InAsO4 (P2/c) by HSE06 with spin-orbit coupling => direct–fundamental bandgap difference ΔEg in HSE06 with SOC 0.12 eV